Calculated properties

## orthorhombic Ga₃AlP₄ in I2₁2₁2₁, neutral V_P (next to 4 Ga), supercell size: 32 atoms
r2SCAN+D3(BJ) results
remark: doubtful
net spin magnetic moment per cell: 0.938 Bohr magnetons

## triclinic KAgCdSe₂ in P1̄, Bi_Se, 1/12 substitution
GGA-PBEsol results
net spin magnetic moment per cell: 1 Bohr magnetons
maximum spin magnetic moment on a single atom: 0.219 Bohr magnetons

## Cd4AsSe2I in I-42m, neutral I vacancy, 32-atom cell
GGA-PBEsol results
remark: doubtful
net spin magnetic moment per cell: 0.169 Bohr magnetons
maximum spin magnetic moment on a single atom: 0.005 Bohr magnetons

## wurtzite ZnSe in P63mc, Ge substituting for Se, 1 in 18
DFT-LDA results
remark: doubtful
net spin magnetic moment per cell: 0.244 Bohr magnetons
maximum spin magnetic moment on a single atom: 0.102 Bohr magnetons

## scheelite-type ZrGeO₄, Er_Zr, 1/4 substitution
r²SCAN results
net spin magnetic moment per cell: 4 Bohr magnetons
maximum spin magnetic moment on a single atom: 3.252 Bohr magnetons

## 4H-SnS₂, Li_Sn, 1/8 substitution
DFT-LDA results
remark: doubtful: the moment doesn't fit the electron count, so bands are partly filled on this k-mesh
net spin magnetic moment per cell: 2.852 Bohr magnetons
maximum spin magnetic moment on a single atom: 0.235 Bohr magnetons

## cubic pyrochlore Ca₂Ta₂O₇, Cu_Ta, 1/8 substitution
GGA-PBEsol results
remark: doubtful: the cell isn't fully relaxed
net spin magnetic moment per cell: 0.667 Bohr magnetons
maximum spin magnetic moment on a single atom: 0.192 Bohr magnetons

## tetragonal CsCuC₂ in P4₂/mmc, neutral V_Cu, supercell size: 32 atoms
DFT-LDA results
remark: doubtful: the moment doesn't fit the electron count, so bands are partly filled on this k-mesh
net spin magnetic moment per cell: 0.850 Bohr magnetons
maximum spin magnetic moment on a single atom: 0.134 Bohr magnetons

## tetragonal UOS in P4/nmm, P_S, 1/8 substitution
r²SCAN results
net spin magnetic moment per cell: 15 Bohr magnetons
maximum spin magnetic moment on a single atom: 1.967 Bohr magnetons

## sillimanite (Al₂SiO₅) in Pnma, Ni_Al (6-fold site), 1/8 substitution
AM05 results
net spin magnetic moment per cell: 1 Bohr magnetons
maximum spin magnetic moment on a single atom: 0.771 Bohr magnetons

## rhombohedral Rb₂K₂HgP₂ in R3̄m, Ag_Hg, 1/4 substitution
Hartree-Fock results
net spin magnetic moment per cell: 1 Bohr magnetons
maximum spin magnetic moment on a single atom: 0.286 Bohr magnetons

## Mg4AlNbO8 in F-43m, neutral Mg vacancy, 56-atom cell
r2SCAN+rVV10 results
net spin magnetic moment per cell: 2 Bohr magnetons
maximum spin magnetic moment on a single atom: 0.482 Bohr magnetons

## hexagonal Ca₃SiO₅ in P6₃mc, neutral V_Si, supercell size: 36 atoms
r²SCAN results
remark: doubtful: the cell isn't fully relaxed
net spin magnetic moment per cell: 4 Bohr magnetons
maximum spin magnetic moment on a single atom: 0.749 Bohr magnetons

## gamma-GaSe in R3m, Ru substituting for Se (site 2 of 2), 1 in 14
r²SCAN results
net spin magnetic moment per cell: 2 Bohr magnetons
maximum spin magnetic moment on a single atom: 1.686 Bohr magnetons

## NaTaN2 in I-42d, Si substituting for N, 1 in 16
r²SCAN results
net spin magnetic moment per cell: 1 Bohr magnetons
maximum spin magnetic moment on a single atom: 0.316 Bohr magnetons

## monoclinic SrAl₄O₇ in C2/c, Mn_Al (site 1 of 2), 1/8 substitution
GGA-PBEsol results
net spin magnetic moment per cell: 4 Bohr magnetons
maximum spin magnetic moment on a single atom: 3.181 Bohr magnetons